Relaxed structures from a DFT study of Fe on Zn's site at the perfect screw dislocation in ZnSe (F-43m)

They can include metastable forms and reference structures, such as a clean host or a free molecule. Learned potentials proposed many of the starting structures, and made any amorphous part.

The defect in the dipole's cell (FeSe288Zn287, charge +1, net moment 5 μB), relaxed in r2SCAN:
576
Lattice="21.2817 -19.6264 2.0022 20.5827 19.6264 -2.0039 0 0 16.0278" pbc="T T T"
Zn 30.059 10.238 -0.945
Se 13.791 9.334 -0.823
Zn 13.805 6.874 -0.703
Se 27.722 9.476 -0.741
Zn 16.11 10.137 -0.661
Se 16.112 12.596 -0.669
Se 25.409 6.192 -0.551
Se 20.759 9.391 -0.569
Zn 23.066 10.237 -0.592
Zn 25.377 13.528 -0.621
Se 18.458 6.089 -0.532
Zn 20.76 6.937 -0.498
Se 23.066 12.691 -0.543
Zn 18.422 13.435 -0.545
Zn 25.401 3.752 -0.385
Se 18.395 15.889 -0.402
Zn 20.698 16.748 -0.36
Se 23.127 2.877 -0.293
Zn 18.478 3.635 -0.349
Se 20.604 19.193 -0.091
Se 20.947 -0.435 0.048
Zn 23.215 0.437 0.033
Se 27.805 -0.376 0.113
Zn 16.344 0.342 0.051
Se 14.083 -0.514 0.156
Zn 21.034 -2.882 0.321
Se 5.658 2.922 0.313
Se 25.712 -3.643 0.418
Zn 14.108 -2.933 0.539
Zn 28.032 -2.847 0.518
Zn 35.903 3.573 0.457
Zn 7.929 3.797 0.585
Se 33.612 2.668 0.694
Se 7.962 6.226 0.714
Se 30.404 -6.935 0.795
Zn 11.806 -6.168 0.916
Se 11.802 -3.732 0.94
Zn 31.245 6.938 0.922
Se 10.294 9.391 0.949
Se 32.759 -3.735 1.014
Se 31.229 9.39 1.021
Zn 32.739 -6.208 1.051
Zn 10.309 6.931 1.054
Se 9.469 -6.935 1.169
Se 28.891 6.238 1.242
Zn 12.625 10.152 1.155
Se 12.675 2.724 1.31
Zn 28.836 3.819 1.341
Se 14.967 6.047 1.334
Zn 26.551 10.282 1.283
Zn 14.938 13.381 1.32
Fe 35.059 -3.005 1.399
Zn 7.105 -2.851 1.434
Se 17.277 9.342 1.359
Se 24.24 9.443 1.405
Zn 19.586 10.182 1.431
Se 26.556 12.732 1.359
Se 4.774 -3.641 1.544
Zn 14.978 3.577 1.518
Se 21.937 6.14 1.517
Zn 17.277 6.883 1.451
Zn 24.234 6.994 1.456
Se 19.585 12.639 1.458
Zn 21.892 13.485 1.473
Se 26.577 2.927 1.63
Se 21.866 15.939 1.623
Se 35.04 -0.694 1.726
Se 19.668 2.829 1.686
Zn 21.953 3.691 1.693
Se 6.889 -0.375 1.823
Zn 37.263 0.313 1.917
Zn 2.3 0.437 1.915
Zn 19.785 0.388 2.027
Se 17.514 -0.476 2.078
Se 24.376 -0.399 2.07
Zn 12.788 0.284 2.063
Zn 26.616 0.508 2.057
Zn 8.996 0.634 2.249
Se 20.01 -16.796 2.286
Zn 22.305 -15.933 2.269
Se 22.215 -3.689 2.345
Zn 4.483 3.744 2.329
Se 22.284 -13.486 2.447
Zn 17.568 -2.921 2.361
Zn 24.513 -2.849 2.386
Se 37.081 2.739 2.416
Zn 17.624 -12.743 2.516
Zn 24.586 -12.635 2.506
Zn 19.93 -9.441 2.535
Se 19.931 -6.988 2.509
Zn 22.234 -6.143 2.494
Se 15.277 -3.766 2.534
Se 15.313 -13.592 2.641
Se 17.623 -10.289 2.609
Se 24.592 -10.183 2.56
Se 26.916 -6.891 2.607
Zn 15.286 -6.208 2.638
Se 29.279 -3.617 2.573
Se 9.14 3.008 2.613
Zn 26.903 -9.348 2.683
Zn 12.977 -9.455 2.817
Zn 29.242 -6.09 2.762
Se 31.83 -0.409 2.832
Zn 32.427 3.6 2.776
Se 12.97 -7.009 2.888
Se 32.405 6.066 2.877
Zn 10.652 -2.85 2.971
Zn 31.603 -2.812 3.016
Se 33.901 -7.016 3.086
Se 11.477 6.086 3.104
Zn 30.058 10.241 3.057
Zn 8.303 -6.09 3.209
Se 10.78 -0.451 3.226
Zn 11.523 3.624 3.219
Se 13.791 9.337 3.186
Se 30.04 2.996 3.309
Zn 13.805 6.877 3.305
Zn 27.711 7.034 3.268
Se 27.723 9.473 3.266
Zn 16.107 10.15 3.344
Se 16.104 12.61 3.339
Se 36.207 -3.768 3.418
Se 8.307 -3.628 3.379
Se 20.759 9.392 3.439
Zn 23.066 10.238 3.416
Zn 25.377 13.527 3.386
Zn 29.868 0.617 3.542
Se 18.458 6.09 3.475
Se 25.411 6.19 3.458
Zn 20.76 6.938 3.51
Se 23.065 12.691 3.465
Zn 18.417 13.439 3.462
Zn 38.535 -2.911 3.614
Zn 3.588 -2.845 3.581
Se 16.187 2.778 3.575
Zn 25.406 3.75 3.626
Se 18.391 15.892 3.606
Zn 20.693 16.747 3.646
Se 23.131 2.876 3.717
Zn 18.479 3.636 3.658
Se 38.437 -0.478 3.902
Se 3.461 -0.395 3.885
Zn 40.723 0.389 3.939
Zn 5.719 0.5 3.875
Se 20.602 19.193 3.914
Zn 23.222 0.437 4.047
Se 20.952 -0.434 4.058
Se 27.806 -0.387 4.101
Zn 16.344 0.343 4.059
Se 23.481 -16.75 4.248
Se 14.083 -0.513 4.163
Zn 18.803 -16.007 4.322
Zn 21.035 -2.882 4.328
Se 5.658 2.922 4.319
Se 18.743 -3.733 4.375
Se 25.718 -3.647 4.419
Se 18.794 -13.553 4.5
Se 25.76 -13.439 4.509
Zn 21.1 -12.695 4.46
Se 21.105 -10.241 4.533
Se 23.417 -6.938 4.508
Zn 18.758 -6.183 4.511
Zn 14.108 -2.932 4.546
Zn 28.041 -2.858 4.511
Zn 35.89 3.558 4.485
Zn 16.455 -9.473 4.626
Zn 23.411 -9.394 4.556
Se 16.455 -7.024 4.63
Zn 25.725 -6.106 4.586
Zn 7.929 3.798 4.592
Zn 14.149 -12.749 4.675
Zn 28.064 -12.603 4.699
Se 28.073 -10.156 4.707
Zn 33.073 0.379 4.739
Se 7.962 6.226 4.72
Se 14.139 -10.296 4.793
Se 30.405 -6.935 4.803
Se 33.52 2.813 4.788
Zn 30.406 -9.397 4.919
Zn 11.806 -6.167 4.921
Se 11.802 -3.731 4.946
Zn 31.243 6.947 4.922
Se 32.756 -3.737 5.02
Se 10.295 9.393 4.955
Se 31.228 9.399 5.024
Zn 32.737 -6.188 5.064
Zn 10.309 6.934 5.06
Se 9.469 -6.933 5.174
Se 28.897 6.229 5.247
Zn 12.625 10.163 5.162
Se 12.676 2.724 5.317
Zn 28.851 3.807 5.349
Se 14.968 6.048 5.34
Zn 26.552 10.281 5.29
Zn 14.937 13.415 5.337
Zn 7.105 -2.852 5.44
Se 17.275 9.347 5.362
Se 24.241 9.443 5.412
Zn 19.584 10.186 5.437
Se 26.556 12.732 5.366
Zn 35.035 -2.904 5.452
Zn 14.978 3.579 5.525
Se 21.938 6.141 5.524
Zn 17.276 6.887 5.456
Zn 24.236 6.994 5.463
Se 19.581 12.642 5.465
Zn 21.889 13.486 5.48
Se 4.774 -3.642 5.551
Se 26.591 2.923 5.639
Se 21.863 15.94 5.629
Se 19.669 2.83 5.693
Zn 21.955 3.693 5.7
Se 6.889 -0.376 5.828
Se 35.043 -0.498 5.871
Zn 2.298 0.437 5.92
Zn 37.302 0.382 5.933
Zn 19.786 0.39 6.035
Se 17.515 -0.475 6.085
Se 24.401 -0.396 6.078
Zn 12.788 0.285 6.07
Zn 26.65 0.505 6.07
Se 20.01 -16.8 6.287
Zn 22.305 -15.936 6.271
Se 22.223 -3.687 6.35
Zn 8.995 0.633 6.255
Zn 4.483 3.744 6.334
Zn 17.569 -2.919 6.367
Zn 24.523 -2.847 6.389
Se 37.12 2.793 6.425
Se 22.283 -13.488 6.452
Zn 17.616 -12.745 6.522
Zn 24.585 -12.636 6.511
Zn 19.93 -9.441 6.54
Se 19.933 -6.987 6.515
Zn 22.237 -6.141 6.499
Se 15.278 -3.763 6.541
Se 15.302 -13.596 6.648
Se 17.622 -10.289 6.614
Se 24.591 -10.184 6.566
Se 26.911 -6.894 6.614
Zn 15.287 -6.205 6.643
Se 29.256 -3.619 6.585
Se 9.139 3.008 6.619
Zn 26.901 -9.35 6.69
Zn 12.977 -9.45 6.822
Zn 29.237 -6.093 6.769
Zn 32.438 3.731 6.846
Se 12.971 -7.004 6.894
Se 31.786 -0.439 6.86
Se 32.401 6.16 6.915
Zn 10.652 -2.85 6.978
Zn 31.602 -2.894 6.99
Se 33.904 -7.008 7.092
Se 11.476 6.086 7.11
Zn 30.059 10.242 7.065
Zn 8.303 -6.089 7.216
Se 10.78 -0.451 7.233
Zn 11.523 3.625 7.226
Se 13.791 9.337 7.19
Se 30.062 3.057 7.35
Zn 13.804 6.878 7.311
Zn 27.716 7.029 7.275
Se 27.725 9.471 7.271
Se 16.106 12.605 7.347
Se 36.217 -3.765 7.437
Se 8.306 -3.627 7.386
Se 20.759 9.394 7.444
Zn 16.107 10.15 7.352
Zn 23.066 10.239 7.422
Zn 25.377 13.528 7.392
Se 18.458 6.091 7.48
Se 25.415 6.188 7.463
Zn 20.76 6.94 7.516
Se 23.064 12.693 7.471
Zn 18.412 13.445 7.47
Zn 38.51 -2.911 7.623
Zn 3.586 -2.845 7.587
Se 16.188 2.779 7.581
Zn 25.412 3.748 7.633
Se 18.393 15.897 7.611
Zn 29.907 0.704 7.65
Se 23.136 2.876 7.722
Zn 18.479 3.638 7.664
Zn 20.692 16.749 7.654
Se 38.452 -0.469 7.908
Se 3.461 -0.394 7.891
Zn 40.73 0.395 7.95
Zn 5.719 0.5 7.881
Se 20.609 19.196 7.923
Zn 33.832 0.313 8.02
Zn 23.23 0.437 8.049
Se 20.958 -0.432 8.062
Se 27.848 -0.369 8.118
Zn 16.344 0.344 8.065
Se 14.083 -0.512 8.169
Se 23.481 -16.75 8.253
Zn 18.838 -15.976 8.325
Zn 21.04 -2.879 8.332
Se 5.658 2.921 8.325
Se 18.746 -3.728 8.38
Se 25.72 -3.638 8.428
Se 18.807 -13.53 8.504
Se 25.76 -13.439 8.515
Zn 21.112 -12.682 8.466
Se 21.109 -10.231 8.54
Se 23.419 -6.932 8.515
Zn 18.763 -6.178 8.516
Zn 28.044 -2.852 8.533
Zn 35.912 3.605 8.489
Zn 16.463 -9.462 8.632
Zn 23.416 -9.387 8.562
Se 16.459 -7.015 8.636
Zn 25.727 -6.099 8.593
Zn 14.109 -2.931 8.553
Zn 7.929 3.797 8.598
Zn 14.162 -12.723 8.687
Zn 28.064 -12.604 8.705
Se 28.073 -10.158 8.713
Se 33.61 2.745 8.707
Se 7.962 6.225 8.726
Se 14.146 -10.274 8.799
Se 30.402 -6.936 8.809
Zn 30.406 -9.397 8.924
Zn 11.807 -6.166 8.928
Se 11.802 -3.729 8.953
Se 32.74 -3.728 9.037
Zn 31.232 6.98 8.963
Se 10.294 9.391 8.961
Se 31.226 9.423 9.045
Zn 32.734 -6.174 9.063
Zn 10.309 6.932 9.066
Se 9.469 -6.931 9.181
Zn 12.624 10.162 9.165
Se 12.675 2.725 9.324
Se 14.967 6.048 9.347
Se 28.891 6.242 9.267
Zn 26.554 10.281 9.295
Zn 14.936 13.406 9.34
Zn 7.104 -2.852 9.448
Zn 35.051 -2.937 9.439
Zn 28.844 3.821 9.391
Se 17.277 9.343 9.368
Se 24.242 9.443 9.417
Zn 19.584 10.187 9.444
Se 26.557 12.732 9.371
Zn 14.977 3.579 9.531
Se 21.938 6.141 9.528
Zn 17.277 6.884 9.463
Zn 24.237 6.993 9.468
Se 19.582 12.643 9.471
Zn 21.889 13.487 9.486
Se 4.772 -3.641 9.558
Se 21.862 15.941 9.638
Se 19.67 2.831 9.698
Se 26.587 2.925 9.651
Zn 21.956 3.692 9.705
Se 6.888 -0.376 9.835
Se 35.056 -0.53 9.906
Zn 2.303 0.439 9.928
Zn 37.309 0.356 9.947
Zn 19.788 0.39 10.038
Se 17.517 -0.473 10.09
Se 24.403 -0.394 10.083
Zn 12.787 0.285 10.077
Zn 26.655 0.505 10.076
Se 20.021 -16.793 10.294
Zn 22.313 -15.931 10.279
Zn 8.994 0.633 10.262
Zn 4.486 3.745 10.342
Se 22.22 -3.684 10.357
Zn 17.571 -2.918 10.373
Zn 24.519 -2.844 10.397
Se 37.129 2.784 10.423
Se 22.287 -13.484 10.459
Zn 17.634 -12.727 10.532
Zn 24.588 -12.635 10.518
Zn 19.936 -9.433 10.548
Se 19.935 -6.98 10.522
Zn 22.239 -6.138 10.507
Se 15.28 -3.76 10.547
Se 17.629 -10.275 10.622
Se 24.59 -10.184 10.573
Se 26.906 -6.898 10.621
Se 29.243 -3.631 10.597
Se 9.138 3.008 10.626
Se 15.321 -13.564 10.656
Zn 26.9 -9.353 10.696
Zn 15.29 -6.202 10.651
Zn 12.98 -9.443 10.833
Zn 29.231 -6.098 10.772
Se 31.721 -0.449 10.773
Zn 32.453 3.645 10.804
Se 12.973 -6.998 10.902
Se 32.41 6.099 10.9
Zn 10.652 -2.85 10.985
Zn 31.576 -2.847 11.008
Se 33.901 -7.011 11.093
Se 11.476 6.086 11.117
Zn 30.056 10.249 11.085
Zn 8.304 -6.09 11.224
Se 10.78 -0.45 11.24
Zn 11.522 3.624 11.233
Se 13.79 9.336 11.196
Zn 13.804 6.876 11.318
Zn 27.709 7.039 11.289
Se 27.722 9.478 11.283
Se 16.112 12.596 11.349
Se 8.307 -3.627 11.393
Se 30.068 3.016 11.356
Se 20.759 9.392 11.45
Zn 16.109 10.139 11.359
Zn 23.066 10.238 11.427
Zn 25.378 13.528 11.398
Se 36.217 -3.775 11.454
Se 18.458 6.09 11.487
Se 25.41 6.19 11.472
Zn 20.76 6.938 11.521
Se 23.066 12.692 11.476
Zn 18.418 13.439 11.479
Zn 38.509 -2.916 11.626
Zn 3.585 -2.844 11.595
Se 16.187 2.778 11.587
Zn 25.408 3.749 11.643
Se 18.387 15.893 11.622
Zn 29.912 0.646 11.697
Se 23.132 2.877 11.73
Zn 18.478 3.636 11.669
Zn 20.691 16.748 11.663
Se 38.465 -0.475 11.923
Se 3.463 -0.393 11.899
Zn 5.72 0.5 11.889
Se 20.611 19.194 11.933
Zn 33.707 0.306 11.953
Zn 40.738 0.396 11.958
Se 20.956 -0.432 12.068
Se 27.819 -0.375 12.137
Zn 16.344 0.343 12.071
Zn 23.227 0.437 12.052
Se 14.083 -0.512 12.176
Se 23.485 -16.748 12.262
Zn 18.84 -15.979 12.332
Zn 21.038 -2.88 12.34
Se 5.658 2.922 12.334
Se 18.745 -3.729 12.388
Se 25.707 -3.644 12.437
Se 18.812 -13.53 12.513
Se 25.761 -13.439 12.523
Zn 21.115 -12.682 12.474
Se 21.11 -10.231 12.548
Se 23.416 -6.934 12.523
Zn 18.762 -6.178 12.524
Zn 28.026 -2.85 12.532
Zn 35.916 3.589 12.479
Zn 16.461 -9.464 12.641
Zn 23.416 -9.388 12.57
Se 16.458 -7.017 12.644
Zn 25.724 -6.103 12.6
Zn 14.109 -2.931 12.56
Zn 7.929 3.797 12.606
Zn 14.157 -12.73 12.694
Zn 28.064 -12.606 12.712
Se 28.072 -10.16 12.72
Se 33.61 2.729 12.703
Se 7.961 6.226 12.734
Se 14.143 -10.28 12.808
Se 30.399 -6.942 12.814
Zn 30.405 -9.402 12.93
Zn 11.807 -6.165 12.937
Se 11.802 -3.729 12.961
Se 32.733 -3.742 13.039
Zn 31.246 6.941 12.953
Se 10.294 9.391 12.969
Se 31.23 9.394 13.047
Zn 32.731 -6.185 13.061
Zn 10.309 6.931 13.075
Se 9.469 -6.926 13.193
Zn 12.624 10.154 13.173
Se 12.675 2.724 13.331
Se 28.893 6.237 13.268
Zn 26.55 10.284 13.305
Zn 14.941 13.364 13.341
Zn 35.025 -2.918 13.415
Zn 28.853 3.815 13.378
Se 14.967 6.046 13.354
Se 17.278 9.339 13.377
Se 24.24 9.444 13.425
Se 26.555 12.735 13.38
Zn 7.105 -2.852 13.455
Zn 14.978 3.577 13.538
Se 21.935 6.14 13.536
Zn 17.278 6.881 13.471
Zn 24.233 6.995 13.475
Zn 19.586 10.182 13.451
Se 19.586 12.638 13.478
Zn 21.893 13.485 13.493
Se 4.774 -3.641 13.564
Se 21.865 15.939 13.644
Se 19.666 2.829 13.705
Se 26.589 2.928 13.657
Zn 21.951 3.692 13.711
Se 35.02 -0.516 13.832
Se 6.889 -0.376 13.843
Zn 2.305 0.439 13.937
Zn 37.284 0.352 13.934
Zn 19.785 0.388 14.044
Se 17.514 -0.476 14.097
Se 24.387 -0.396 14.092
Zn 12.788 0.285 14.084
Zn 26.632 0.508 14.083
Se 20.023 -16.793 14.303
Zn 22.314 -15.931 14.288
Zn 8.995 0.633 14.27
Se 22.217 -3.687 14.366
Zn 17.569 -2.92 14.381
Zn 24.515 -2.846 14.407
Se 37.12 2.777 14.428
Zn 4.484 3.745 14.351
Se 22.288 -13.484 14.467
Zn 17.631 -12.732 14.537
Zn 24.589 -12.636 14.526
Se 19.933 -6.983 14.53
Zn 22.237 -6.14 14.515
Se 17.627 -10.28 14.629
Se 24.59 -10.185 14.581
Zn 19.934 -9.436 14.555
Se 26.904 -6.901 14.629
Se 15.278 -3.764 14.555
Se 29.228 -3.64 14.602
Se 9.139 3.007 14.634
Se 15.32 -13.576 14.66
Zn 26.9 -9.355 14.703
Zn 15.287 -6.205 14.659
Zn 12.977 -9.451 14.841
Zn 29.228 -6.106 14.776
Se 31.7 -0.466 14.813
Zn 32.468 3.614 14.813
Se 12.97 -7.005 14.91
Se 32.415 6.073 14.907
Zn 31.549 -2.858 14.979
Zn 10.653 -2.85 14.993
Se 33.899 -7.014 15.099
Se 11.476 6.085 15.125
Zn 8.303 -6.087 15.234
Se 10.78 -0.45 15.248
Zn 11.523 3.623 15.24
Zn 27.709 7.036 15.289
Se 36.217 -3.791 15.446
Se 8.307 -3.625 15.401
Se 30.067 3.022 15.355
Zn 38.532 -2.901 15.639
Zn 3.588 -2.845 15.601
Se 16.187 2.777 15.595
Zn 29.881 0.661 15.678
Se 38.453 -0.469 15.916
Se 3.463 -0.395 15.908
Zn 33.732 0.253 15.925
Zn 5.72 0.5 15.896
Zn 40.732 0.396 15.961
Se 23.482 -16.749 16.272
Zn 18.833 -15.985 16.337
Se 18.741 -3.733 16.395
Se 18.807 -13.536 16.519
Se 25.761 -13.438 16.531
Zn 21.111 -12.685 16.481
Se 23.417 -6.935 16.531
Zn 18.759 -6.182 16.532
Se 21.109 -10.234 16.555
Zn 16.458 -9.471 16.648
Zn 23.415 -9.389 16.578
Zn 25.725 -6.103 16.609
Zn 14.157 -12.743 16.698
Zn 28.065 -12.603 16.72
Se 28.074 -10.156 16.728
Se 16.455 -7.022 16.652
Se 14.141 -10.291 16.814
Zn 30.408 -9.4 16.939
